According to PBE, TiNi6Al (No. 123) has a density of states within about 0.2 eV of the Fermi energy of 0.652 states/eV per atom.

According to PBE, TaNb3N4 (No. 187) (under biaxial strain of +1.5% in the (0001) plane) (remark: doubtful) has a density of states within about 0.2 eV of the Fermi energy of 0.105 states/eV per atom.

According to LAK, GeNbO3 (No. 38) has a density of states within about 0.2 eV of the Fermi energy of 0.371 states/eV per atom.

According to PBE, TiWCoAl3 (No. 38) has a density of states within about 0.2 eV of the Fermi energy of 0.641 states/eV per atom, an electron spin polarization in an energy window around E_F of -24.11 % and a largest single-site spin moment (m_max) of 0.453 μ_B.

At the LDA level, CoTi (No. 221) shows a density of states within about 0.2 eV of the Fermi energy of 1.378 states/eV per atom, an average electron speed at the Fermi level of 3.158 10⁵ m/s and a largest single-site spin moment (m_max) of 0.000 μ_B.

At the BLYP level, K2PbCuI6 (No. 225) (remark: doubtful) shows a density of states within about 0.2 eV of the Fermi energy of 0.338 states/eV per atom.

According to WC, MgAuBi (No. 129) has a density of states within about 0.2 eV of the Fermi energy of 0.240 states/eV per atom.

According to PBE, an atomically thin sheet of vanadium diselenide (VSe2) (uniaxial strain of -0.5% parallel to the shortest primitive vector) (remark: not the ground state; doubtful) has a density of states within about 0.2 eV of the Fermi energy of 0.493 states/eV per atom, an electron spin polarization in an energy window around E_F of -15.36 % and a largest single-site spin moment (m_max) of 0.729 μ_B.